First-principles data

Task: estimate the PBE0-D3(BJ)//ωB97X-D3(BJ) result for the gas-phase ligand exchange Ru(CH2CHCH2)2(cod) + Al(CH3)3 → Ru(CH2CHCH2)(CH3)(cod) + Al(CH2CHCH2)(CH3)2 (cod: 1,5-cyclooctadiene) (remark: not checked against measurements; part of the path wasn't followed, so the barrier may be higher).
Answer: singlet TS enthalpy at 298 K with respect to the isolated reactants (step 1 of 2) 101.1 kJ/mol

Q: What does PBE0-D3(BJ)//ωB97X-D3(BJ) give for the gas-phase ligand exchange Rh(hfac)(CO)2 + BH3 → RhH(CO)2 + BH2OC(CF3)(CHC(CF3)(O)) (hfac: hexafluoroacetylacetonate) (remark: not checked against measurements; one step's saddle wasn't found in DFT)?
A: The singlet TS enthalpy at 298 K with respect to the isolated reactants (step 2 of 2) is -40.9 kJ/mol.

Q: What does PW6B95-D3(BJ)//ωB97X-D3(BJ) give for the gas-phase ligand exchange PtH(CH3)(cod) + AlH3 → PtH2(cod) + AlH2(CH3) (cod: 1,5-cyclooctadiene) (remark: not checked against measurements; one step's saddle wasn't found in DFT)?
A: The singlet TS enthalpy at 298 K with respect to the isolated reactants (step 1 of 2) is -68.8 kJ/mol.

Task: estimate the PBE0-D3(BJ)//ωB97X-D3(BJ) result for the formation of GeH3SiHI2 from SiH2I2 and GeH2 via gas-phase insertion (remark: the same calculation in ωB97M-V missed its lab check on activation energies; part of the path wasn't followed, so the barrier may be higher).
Answer: enthalpy of the singlet transition state relative to the separated reactants at 298 K -39.6 kJ/mol

Task: estimate the CCSD(T)//ωB97X-D3(BJ) result for the gas-phase ligand exchange TiF4 + Ga(CH3)3 → Ti(CH3)F3 + Ga(CH3)2F (remark: not checked against measurements; DFT didn't confirm the whole path; its basis overbinds saddles with such heavy atoms, so the barrier is probably too low).
Answer: singlet TS enthalpy at 298 K with respect to the isolated reactants (step 1 of 2) -11.4 kJ/mol

Task: estimate the r2SCAN-D4//ωB97X-D3(BJ) result for the gas-phase reaction of RuCl2(CO)2 with CH4 giving the oxidative-addition product RuH(CH3)Cl2(CO)2 (remark: the same calculation in ωB97M-V missed its lab check on activation energies; a lower saddle may exist).
Answer: singlet TS enthalpy at 298 K with respect to the isolated reactants (step 1 of 2) 17.0 kJ/mol

Q: What does PBE0-D3(BJ)//ωB97X-D3(BJ) give for the gas-phase ligand exchange Ru(CH3)Cp(CO)2 + AlCl3 → Ru(CH3)Cl(CO)2 + AlCpCl2 (remark: not checked against measurements; a lower saddle may exist)?
A: The singlet TS enthalpy at 298 K with respect to the isolated reactants (step 1 of 2) is 46.1 kJ/mol.

Task: estimate the PW6B95-D3(BJ)//ωB97X-D3(BJ) result for the formation of Ni(SiHCl2)Cl from NiCl2 and SiHCl via gas-phase insertion (remark: the same calculation in ωB97M-V missed its lab check on activation energies; spin-contaminated; part of the path wasn't followed, so the barrier may be higher).
Answer: enthalpy of the singlet transition state relative to the separated reactants at 298 K -96.5 kJ/mol

Task: estimate the r2SCAN-D4//ωB97X-D3(BJ) result for the exchange reaction ReF6(g) + Al(CH3)2Cl(g) → ReClF5(g) + Al(CH3)2F(g) (remark: not checked against measurements; strong spin-orbit coupling is left out).
Answer: ΔH≠ at T = 298 K, doublet spin surface, step 2 of 2, relative to separated reactants -22.6 kJ/mol

Task: estimate the PBE0-D3(BJ)//ωB97X-D3(BJ) result for the gas-phase ligand-exchange reaction Co(acac)2 + SiCl4 → Co(acac)Cl + SiCl3OC(CH3)(CHC(CH3)(O)) (acac: acetylacetonate) (remark: not checked against measurements).
Answer: relative enthalpy of the transition state at 298 K, quartet path, step 2/2, versus separated reactants 7.8 kJ/mol

Task: estimate the PW6B95-D3(BJ)//ωB97X-D3(BJ) result for the exchange reaction BBr3(g) + AlI3(g) → BBr2I(g) + AlBrI2(g) (remark: not checked against measurements).
Answer: singlet TS enthalpy at 298 K with respect to the isolated reactants (step 1 of 2) -24.6 kJ/mol